Calculated properties

Compound	Symmetry	System	Method	Calculated HOMO-LUMO gap [eV]
ordered In0.75Ga0.25Se0.5S0.5	Cm	neutral V_{In} center (next to 1 In, 2 S and 1 Se), supercell of 24 atoms	optB86b-vdW	0.000